First-principles data

Q: What does PBE+D3(BJ) give for a 2D sheet of VAsO₅ (space group Pmn2₁) (2L)?
A: The avg. NN distance r_NN is 1.714 Å, the z_max − z_min of the atomic positions is 10.12 Å and the mean spacing of neighbouring layers is 4.924 Å.

Task: estimate the DFT (PBEsol) result for the (010) facet of Si₂As₂O (space group Cmc2₁) (t_film = 6.3 Å).
Answer: avg. NN distance r_NN 1.950 Å, z_max − z_min of the slab's atomic positions 3.082 Å and minimum interatomic distance 1.671 Å

Q: What does DFT (r2SCAN) give for the (112̄0) facet of B₂NP (space group R3m) (t_film = 10.1 Å)?
A: The avg. NN distance r_NN is 1.641 Å, the z_max − z_min of the slab's atomic positions is 9.530 Å and the minimum interatomic distance is 1.481 Å.

Task: estimate the DFT (PBEsol) result for the (010) facet of InSn (space group C2/m) (t_film = 6.8 Å).
Answer: avg. NN distance r_NN 3.112 Å, z_max − z_min of the slab's atomic positions 4.662 Å and minimum interatomic distance 3.058 Å

Q: What does DFT (PBEsol) give for the (110) facet of BPC₂ (space group P222₁) (t_film = 8.6 Å)?
A: The avg. NN distance r_NN is 1.628 Å, the z_max − z_min of the slab's atomic positions is 7.751 Å and the minimum interatomic distance is 1.482 Å.

Task: estimate the DFT (PBE) result for the (010) facet of AgCuO₂ (space group C2/m) (t_film = 7.1 Å).
Answer: avg. NN distance r_NN 1.939 Å, z_max − z_min of the slab's atomic positions 5.503 Å and minimum interatomic distance 1.839 Å

Task: estimate the DFT (PBEsol) result for a (110) surface slab of GeSe₂ (roughly 7 Å in thickness, outermost Se sites occupied by S).
Answer: avg. NN distance r_NN 2.384 Å, z_max − z_min of the atomic positions 6.110 Å and nearest-neighbour distance from a substitution site to the rest of the slab 2.201 Å

Q: What does DFT (PBE) give for the (010) facet of ordered Hf₀.₅Zr₀.₅O₂ (space group Cmmm) (t_film = 10.4 Å)?
A: The avg. NN distance r_NN is 2.036 Å, the z_max − z_min of the slab's atomic positions is 9.498 Å and the minimum interatomic distance is 1.978 Å.

Q: What does DFT (PBEsol) give for the (010) facet of SiO₂ (space group Pna2₁) (t_film = 10.6 Å)?
A: The avg. NN distance r_NN is 1.595 Å, the z_max − z_min of the slab's atomic positions is 9.464 Å and the minimum interatomic distance is 1.520 Å.

Q: What does DFT (PBE) give for the (11-20) surface of Ga2CS (space group R3m) (3.5 Å film)?
A: The avg. NN distance r_NN is 2.037 Å, the z_max − z_min of the slab's atomic positions is 2.003 Å and the minimum interatomic distance is 1.938 Å.

Task: estimate the DFT (PBEsol) result for the (110) facet of ScGaAlN₃ (space group I4mm) (t_film = 6.5 Å).
Answer: avg. NN distance r_NN 2.029 Å, z_max − z_min of the slab's atomic positions 4.444 Å and minimum interatomic distance 1.959 Å

Task: estimate the DFT (PBEsol) result for the (100) facet of ordered Si₂.₅Ge₁.₅C (space group Imm2) (t_film = 7.0 Å).
Answer: avg. NN distance r_NN 2.067 Å, z_max − z_min of the slab's atomic positions 6.480 Å and minimum interatomic distance 1.814 Å

Task: estimate the DFT (PBEsol) result for a (001) surface slab of CoPd (film thickness ~9 Å, {311}-oriented with respect to the parent cubic axes, Ir in place of the outermost Pd).
Answer: avg. NN distance r_NN 2.453 Å, z_max − z_min of the atomic positions 6.804 Å and nearest-neighbour distance from a substitution site to the rest of the slab 2.437 Å

Task: estimate the DFT (PBEsol) result for the (100) facet of In₂GaP₃ (space group I4̄m2) (t_film = 6.1 Å).
Answer: avg. NN distance r_NN 2.449 Å, z_max − z_min of the slab's atomic positions 4.616 Å and minimum interatomic distance 2.357 Å

Q: What does PBE+D3(BJ) give for a sheet of α-V2O5 (space group Pmmn) (1 layer)?
A: The avg. NN distance r_NN is 1.695 Å, the z_max − z_min of the atomic positions is 4.385 Å, the cell parameter a is 3.566 Å and the length of lattice vector b is 11.30 Å.

Q: What does DFT (PBEsol) give for the (100) facet of ordered Ga₀.₄Al₀.₆Sb (space group C2) (t_film = 14.6 Å)?
A: The avg. NN distance r_NN is 2.666 Å, the z_max − z_min of the slab's atomic positions is 13.35 Å and the minimum interatomic distance is 2.623 Å.